compound	space group	method	remark	adsorption energy of C less that of CH3 by RPBE [eV]
La2Pt7Al12	P-6	RPBE	+2.54 eV on another face	1.91